rhombohedral CsClO3 (cesium chlorate) (R3m, rhombohedral); r2SCAN (remark: signs depend on the cell's orientation); piezoelectric strain coefficient (d15) -10.3 pC/N; piezoelectric strain coefficient (d22) 2.3 pC/N; piezoelectric strain coefficient (d31) -0.4 pC/N; piezoelectric strain coefficient (d33) -4.3 pC/N
monoclinic Cu2S3Si (Cc, monoclinic); r2SCAN (remark: signs depend on the cell's orientation); piezoelectric strain coefficient (d31) -0.4 pC/N; piezoelectric strain coefficient (d32) 0.4 pC/N; piezoelectric strain coefficient (d33) -0.8 pC/N; piezoelectric strain coefficient (d35) -0.8 pC/N
monoclinic Bi6O16P2Ti (C2, monoclinic); r2SCAN (remark: signs depend on the cell's orientation); piezoelectric strain coefficient (d14) 5.5 pC/N; piezoelectric strain coefficient (d16) -0.4 pC/N; piezoelectric strain coefficient (d21) -4.4 pC/N; piezoelectric strain coefficient (d22) -17.7 pC/N; piezoelectric strain coefficient (d23) -4.5 pC/N; piezoelectric strain coefficient (d25) -6.8 pC/N
triclinic Li3Nb4O12 (P1, triclinic); r²SCAN and HSE06 (remark: signs depend on the cell's orientation); piezoelectric strain coefficient (d21) -24.5 pC/N; piezoelectric strain coefficient (d22) 31.6 pC/N; piezoelectric strain coefficient (d23) 1.2 pC/N; piezoelectric strain coefficient (d24) -75.2 pC/N; piezoelectric strain coefficient (d25) -5.8 pC/N; piezoelectric strain coefficient (d26) -25.4 pC/N
cubic Ag3S4Ta (P-43m, cubic); r²SCAN+rVV10 and r²SCAN (remark: signs depend on the cell's orientation); piezoelectric strain coefficient (d14) -4.6 pC/N
orthorhombic O17Pb15Ti (Pmm2, orthorhombic); r²SCAN+rVV10 and r²SCAN (remark: signs depend on the cell's orientation); piezoelectric strain coefficient (d15) 9.7 pC/N; piezoelectric strain coefficient (d24) 5.9 pC/N; piezoelectric strain coefficient (d31) 2.9 pC/N; piezoelectric strain coefficient (d32) -3.6 pC/N; piezoelectric strain coefficient (d33) 7.5 pC/N
triclinic Ag2BaSe3SnTe (P1, triclinic); r²SCAN+rVV10 and r²SCAN (remark: signs depend on the cell's orientation); piezoelectric strain coefficient (d21) 1.0 pC/N; piezoelectric strain coefficient (d22) 5.2 pC/N; piezoelectric strain coefficient (d23) -1.4 pC/N; piezoelectric strain coefficient (d24) -3.8 pC/N; piezoelectric strain coefficient (d25) -0.6 pC/N; piezoelectric strain coefficient (d26) -7.0 pC/N
Na5MnO4 (Pmn21); r²SCAN+U and HSE06 (remark: signs depend on the cell's orientation); piezoelectric strain coefficient (d15) 7.5 pC/N; piezoelectric strain coefficient (d24) 14.4 pC/N; piezoelectric strain coefficient (d31) 2.9 pC/N; piezoelectric strain coefficient (d32) 1.1 pC/N; piezoelectric strain coefficient (d33) -0.9 pC/N
hexagonal GaOPSr (P6_3mc, hexagonal); r2SCAN (remark: signs depend on the cell's orientation); piezoelectric strain coefficient (d15) 12.0 pC/N; piezoelectric strain coefficient (d31) 2.5 pC/N; piezoelectric strain coefficient (d33) -2.3 pC/N
orthorhombic LiIO3 (lithium iodate) (Pna2_1, orthorhombic); r2SCAN (remark: signs depend on the cell's orientation); piezoelectric strain coefficient (d15) 77.0 pC/N; piezoelectric strain coefficient (d24) 51.6 pC/N; piezoelectric strain coefficient (d31) 3.1 pC/N; piezoelectric strain coefficient (d32) 1.9 pC/N; piezoelectric strain coefficient (d33) 13.1 pC/N
MgZnSe2 (Pmc21); r²SCAN+rVV10 and r²SCAN (remark: signs depend on the cell's orientation); piezoelectric strain coefficient (d15) -8.2 pC/N; piezoelectric strain coefficient (d24) -6.5 pC/N; piezoelectric strain coefficient (d31) -2.1 pC/N; piezoelectric strain coefficient (d32) -2.8 pC/N; piezoelectric strain coefficient (d33) 4.5 pC/N
rhombohedral AlCdSbSe (R3m, rhombohedral); r²SCAN+rVV10 and r²SCAN (remark: signs depend on the cell's orientation); piezoelectric strain coefficient (d15) 1.6 pC/N; piezoelectric strain coefficient (d22) 0.3 pC/N; piezoelectric strain coefficient (d31) 0.0 pC/N; piezoelectric strain coefficient (d33) -2.5 pC/N
Cu3POSe3 (Cm); r2SCAN (remark: signs depend on the cell's orientation); piezoelectric strain coefficient (d31) 5.6 pC/N; piezoelectric strain coefficient (d32) -1.8 pC/N; piezoelectric strain coefficient (d33) 3.7 pC/N; piezoelectric strain coefficient (d35) -4.5 pC/N
ZnIn2Te2Se2 (P1); r²SCAN+rVV10 and r²SCAN (remark: signs depend on the cell's orientation); piezoelectric strain coefficient (d11) -2.5 pC/N; piezoelectric strain coefficient (d12) 1.2 pC/N; piezoelectric strain coefficient (d13) 1.1 pC/N; piezoelectric strain coefficient (d14) 5.8 pC/N; piezoelectric strain coefficient (d15) -2.1 pC/N; piezoelectric strain coefficient (d16) 0.4 pC/N
tetragonal Cu2FeSe4Si (I-42m, tetragonal); r²SCAN and PBEsol+U (remark: signs depend on the cell's orientation); piezoelectric strain coefficient (d14) 2.5 pC/N; piezoelectric strain coefficient (d36) -1.9 pC/N
orthorhombic La2O6W (P2_12_12_1, orthorhombic); r2SCAN (remark: signs depend on the cell's orientation); piezoelectric strain coefficient (d14) 0.6 pC/N; piezoelectric strain coefficient (d25) 13.8 pC/N; piezoelectric strain coefficient (d36) -4.6 pC/N
tetragonal Ag3Al2InSe6 (I-4, tetragonal); r²SCAN+rVV10 and r²SCAN (remark: signs depend on the cell's orientation); piezoelectric strain coefficient (d14) -20.5 pC/N; piezoelectric strain coefficient (d15) 0.7 pC/N; piezoelectric strain coefficient (d31) 0.9 pC/N; piezoelectric strain coefficient (d36) -5.9 pC/N
BiRhS (P213); r2SCAN (remark: signs depend on the cell's orientation); piezoelectric strain coefficient (d14) -2.9 pC/N
Be2TeS (I-42d); r2SCAN (remark: signs depend on the cell's orientation); piezoelectric strain coefficient (d14) 4.0 pC/N; piezoelectric strain coefficient (d36) 3.9 pC/N
triclinic VOF2 (vanadyl difluoride) (P1, triclinic); r²SCAN+U and HSE06 (remark: signs depend on the cell's orientation); piezoelectric strain coefficient (d11) 5.5 pC/N; piezoelectric strain coefficient (d12) 2.7 pC/N; piezoelectric strain coefficient (d13) -0.3 pC/N; piezoelectric strain coefficient (d14) 0.5 pC/N; piezoelectric strain coefficient (d15) -0.9 pC/N; piezoelectric strain coefficient (d16) -0.9 pC/N
triclinic MnO6TaZn2 (P1, triclinic); r²SCAN+U and HSE06 (remark: signs depend on the cell's orientation); piezoelectric strain coefficient (d11) 1.9 pC/N; piezoelectric strain coefficient (d12) -0.9 pC/N; piezoelectric strain coefficient (d13) -1.5 pC/N; piezoelectric strain coefficient (d14) -1.1 pC/N; piezoelectric strain coefficient (d15) 0.2 pC/N; piezoelectric strain coefficient (d16) -0.6 pC/N
orthorhombic CdCu2Se4Si (Pmn2_1, orthorhombic); r2SCAN (remark: signs depend on the cell's orientation); piezoelectric strain coefficient (d15) 4.0 pC/N; piezoelectric strain coefficient (d24) 2.7 pC/N; piezoelectric strain coefficient (d31) 1.4 pC/N; piezoelectric strain coefficient (d32) 1.9 pC/N; piezoelectric strain coefficient (d33) -2.7 pC/N
tetragonal ordered Mg0.4Cd0.6Se (I-4m2, tetragonal); r²SCAN+rVV10 and r²SCAN (remark: signs depend on the cell's orientation); piezoelectric strain coefficient (d15) -9.8 pC/N; piezoelectric strain coefficient (d31) -5.4 pC/N
monoclinic Ag2IF·H2O (P2_1, monoclinic); r²SCAN+rVV10 and r²SCAN (remark: signs depend on the cell's orientation); piezoelectric strain coefficient (d34) 7.3 pC/N; piezoelectric strain coefficient (d36) 6.1 pC/N
MgTaNbO6 (P21212); r2SCAN (remark: signs depend on the cell's orientation); piezoelectric strain coefficient (d14) -0.5 pC/N; piezoelectric strain coefficient (d25) 0.1 pC/N; piezoelectric strain coefficient (d36) 0.3 pC/N
orthorhombic O7RuY3 (Amm2, orthorhombic); r²SCAN and HSE06 (remark: signs depend on the cell's orientation); piezoelectric strain coefficient (d15) 1.5 pC/N; piezoelectric strain coefficient (d24) -1.1 pC/N; piezoelectric strain coefficient (d31) 9.9 pC/N; piezoelectric strain coefficient (d32) 3.1 pC/N; piezoelectric strain coefficient (d33) -31.9 pC/N
tetragonal CaMnO8Se2 (I-4m2, tetragonal); r²SCAN+U and HSE06 (remark: signs depend on the cell's orientation); piezoelectric strain coefficient (d15) 10.4 pC/N; piezoelectric strain coefficient (d31) 0.5 pC/N
K2PbP4O12 (I-4); r2SCAN (remark: signs depend on the cell's orientation); piezoelectric strain coefficient (d14) 6.4 pC/N; piezoelectric strain coefficient (d15) 10.9 pC/N; piezoelectric strain coefficient (d31) 7.4 pC/N; piezoelectric strain coefficient (d36) 34.3 pC/N
tetragonal FeInO6Te (P4_2nm, tetragonal); r²SCAN+U and HSE06 (remark: signs depend on the cell's orientation); piezoelectric strain coefficient (d15) -1.9 pC/N; piezoelectric strain coefficient (d31) -0.1 pC/N; piezoelectric strain coefficient (d33) 0.2 pC/N
tetragonal As4Cd2SiSn (I-4, tetragonal); r²SCAN+rVV10 and r²SCAN (remark: signs depend on the cell's orientation); piezoelectric strain coefficient (d14) 3.5 pC/N; piezoelectric strain coefficient (d15) -0.3 pC/N; piezoelectric strain coefficient (d31) -0.8 pC/N; piezoelectric strain coefficient (d36) -1.6 pC/N
FeCrTeO6 (P42nm); r²SCAN+U and HSE06 (remark: signs depend on the cell's orientation); piezoelectric strain coefficient (d15) 2.0 pC/N; piezoelectric strain coefficient (d31) 0.9 pC/N; piezoelectric strain coefficient (d33) -1.2 pC/N
hexagonal MnNa6Se4 (P6_3mc, hexagonal); r²SCAN+rVV10 and HSE06 (remark: signs depend on the cell's orientation); piezoelectric strain coefficient (d15) 9.8 pC/N; piezoelectric strain coefficient (d31) 5.2 pC/N; piezoelectric strain coefficient (d33) -13.6 pC/N